Simulation summary

We ran DFT-r2SCAN on Ca1 Mg3 Se4 (space group Cm) (-1.2% uniaxial strain along [010]) (remark: without LO-TO splitting) and found that its top optical phonon is 305 cm-1.